Calculations on rhombohedral CaY₂Ir₉ (R-3m) with r2SCAN yield an ε2 at 0.5 eV excluding the intraband (Drude) term of 112, an ε2 at 0.75 eV excluding the intraband (Drude) term of 63, an ε2 at 1 eV excluding the intraband (Drude) term of 54, an ε2 at 1.25 eV excluding the intraband (Drude) term of 42, an ε2 at 1.5 eV excluding the intraband (Drude) term of 41 and an ε2 at 2 eV excluding the intraband (Drude) term of 32.
With r2SCAN+rVV10, we obtain for ikunolite (Bi₄S₃) (R-3m) an ε2 at 3 eV excluding the intraband (Drude) term of 22 and an ε2 at 5 eV excluding the intraband (Drude) term of 5.9.
Calculations on orthorhombic AgZn₅ (Amm2) with r2SCAN yield an ε2 at 0.5 eV excluding the intraband (Drude) term of 79, an ε2 at 0.75 eV excluding the intraband (Drude) term of 38, an ε2 at 1 eV excluding the intraband (Drude) term of 18, an ε2 at 1.25 eV excluding the intraband (Drude) term of 22, an ε2 at 1.5 eV excluding the intraband (Drude) term of 36 and an ε2 at 2 eV excluding the intraband (Drude) term of 38.
With r2SCAN+rVV10, we obtain for orthorhombic Bi₃Te (Pmm2) an ε2 at 3 eV excluding the intraband (Drude) term of 3.2 and an ε2 at 5 eV excluding the intraband (Drude) term of 0.86.
With r2SCAN, we obtain for tetragonal NiCuBi (P4/nmm) an ε2 at 0.5 eV excluding the intraband (Drude) term of 51, an ε2 at 0.75 eV excluding the intraband (Drude) term of 40, an ε2 at 1 eV excluding the intraband (Drude) term of 30, an ε2 at 1.25 eV excluding the intraband (Drude) term of 26, an ε2 at 1.5 eV excluding the intraband (Drude) term of 23 and an ε2 at 2 eV excluding the intraband (Drude) term of 23.
Calculations on TiPt4Zn2Ga (P4/mmm) with r2SCAN yield an ε2 at 3 eV excluding the intraband (Drude) term of 18 and an ε2 at 5 eV excluding the intraband (Drude) term of 8.9.
With r2SCAN, we obtain for orthorhombic BaPtAs₂ (Cmcm) an ε2 at 3 eV excluding the intraband (Drude) term of 9.2 and an ε2 at 5 eV excluding the intraband (Drude) term of 7.8.
Calculations on orthorhombic CuAuZn₂ (Pmmn) with r2SCAN yield an ε2 at 3 eV excluding the intraband (Drude) term of 12 and an ε2 at 5 eV excluding the intraband (Drude) term of 4.3.
Calculations on orthorhombic CuCr₂WO₈ (Cmmm) with r2SCAN+U yield an ε2 at 3 eV excluding the intraband (Drude) term of 2.5 and an ε2 at 5 eV excluding the intraband (Drude) term of 6.5.
With r2SCAN, we obtain for HfFe4In (F-43m) an ε2 at 0.5 eV excluding the intraband (Drude) term of 114, an ε2 at 0.75 eV excluding the intraband (Drude) term of 79, an ε2 at 1 eV excluding the intraband (Drude) term of 39, an ε2 at 1.25 eV excluding the intraband (Drude) term of 25, an ε2 at 1.5 eV excluding the intraband (Drude) term of 25 and an ε2 at 2 eV excluding the intraband (Drude) term of 25.
Calculations on rhombohedral Tm₃Pt₄ (R-3) with r2SCAN yield an ε2 at 0.5 eV excluding the intraband (Drude) term of 76, an ε2 at 0.75 eV excluding the intraband (Drude) term of 51, an ε2 at 1 eV excluding the intraband (Drude) term of 48, an ε2 at 1.25 eV excluding the intraband (Drude) term of 36, an ε2 at 1.5 eV excluding the intraband (Drude) term of 29 and an ε2 at 2 eV excluding the intraband (Drude) term of 19.
With r2SCAN, we obtain for tetragonal CaMg₈Ir₄ (I4/mmm) an ε2 at 0.5 eV excluding the intraband (Drude) term of 72, an ε2 at 0.75 eV excluding the intraband (Drude) term of 43, an ε2 at 1 eV excluding the intraband (Drude) term of 25, an ε2 at 1.25 eV excluding the intraband (Drude) term of 16, an ε2 at 1.5 eV excluding the intraband (Drude) term of 14 and an ε2 at 2 eV excluding the intraband (Drude) term of 12.
With r2SCAN, we obtain for monoclinic Sr₃GaAl₃ (C2/m) an ε2 at 3 eV excluding the intraband (Drude) term of 11 and an ε2 at 5 eV excluding the intraband (Drude) term of 4.6.
With r2SCAN, we obtain for tetragonal InGa₈ (I4/mmm) an ε2 at 3 eV excluding the intraband (Drude) term of 4.6 and an ε2 at 5 eV excluding the intraband (Drude) term of 0.96.
With r2SCAN, we obtain for rhombohedral SrAu₆Ge (R-3m) an ε2 at 3 eV excluding the intraband (Drude) term of 9.6 and an ε2 at 5 eV excluding the intraband (Drude) term of 4.7.
Calculations on orthorhombic La₂Pt₂In (Cmmm) with r2SCAN yield an ε2 at 3 eV excluding the intraband (Drude) term of 14 and an ε2 at 5 eV excluding the intraband (Drude) term of 7.4.
Calculations on orthorhombic ZrCoGe₃ (Cmmm) with r2SCAN yield an ε2 at 3 eV excluding the intraband (Drude) term of 18 and an ε2 at 5 eV excluding the intraband (Drude) term of 15.
Calculations on Ba2Cu3AgSb4 (P-4m2) with r2SCAN+rVV10 yield an ε2 at 0.5 eV excluding the intraband (Drude) term of 39, an ε2 at 0.75 eV excluding the intraband (Drude) term of 21, an ε2 at 1 eV excluding the intraband (Drude) term of 12, an ε2 at 1.25 eV excluding the intraband (Drude) term of 6.6, an ε2 at 1.5 eV excluding the intraband (Drude) term of 5.1 and an ε2 at 2 eV excluding the intraband (Drude) term of 8.2.
Calculations on Ti4ZnInN2 (P-6m2) with r2SCAN yield an ε2 at 3 eV excluding the intraband (Drude) term of 14 and an ε2 at 5 eV excluding the intraband (Drude) term of 11.
With r2SCAN, we obtain for Y2Fe5B4 (Fmmm) an ε2 at 0.5 eV excluding the intraband (Drude) term of 36, an ε2 at 0.75 eV excluding the intraband (Drude) term of 37, an ε2 at 1 eV excluding the intraband (Drude) term of 31, an ε2 at 1.25 eV excluding the intraband (Drude) term of 26, an ε2 at 1.5 eV excluding the intraband (Drude) term of 22 and an ε2 at 2 eV excluding the intraband (Drude) term of 16.
Calculations on tetragonal Y₂CuAl₇ (P4mm) with r2SCAN yield an ε2 at 0.5 eV excluding the intraband (Drude) term of 88, an ε2 at 0.75 eV excluding the intraband (Drude) term of 58, an ε2 at 1 eV excluding the intraband (Drude) term of 38, an ε2 at 1.25 eV excluding the intraband (Drude) term of 41, an ε2 at 1.5 eV excluding the intraband (Drude) term of 34 and an ε2 at 2 eV excluding the intraband (Drude) term of 31.
With r2SCAN, we obtain for monoclinic Zr₃In₇ (C2/m) an ε2 at 0.5 eV excluding the intraband (Drude) term of 41, an ε2 at 0.75 eV excluding the intraband (Drude) term of 42, an ε2 at 1 eV excluding the intraband (Drude) term of 35, an ε2 at 1.25 eV excluding the intraband (Drude) term of 30, an ε2 at 1.5 eV excluding the intraband (Drude) term of 28 and an ε2 at 2 eV excluding the intraband (Drude) term of 25.
With r2SCAN, we obtain for orthorhombic Ba₂Pd₂Al (Fdd2) an ε2 at 3 eV excluding the intraband (Drude) term of 8.3 and an ε2 at 5 eV excluding the intraband (Drude) term of 5.4.
With r2SCAN, we obtain for tetragonal MgAg₂Ga (P4/mmm) an ε2 at 0.5 eV excluding the intraband (Drude) term of 51, an ε2 at 0.75 eV excluding the intraband (Drude) term of 42, an ε2 at 1 eV excluding the intraband (Drude) term of 38, an ε2 at 1.25 eV excluding the intraband (Drude) term of 21, an ε2 at 1.5 eV excluding the intraband (Drude) term of 14 and an ε2 at 2 eV excluding the intraband (Drude) term of 8.7.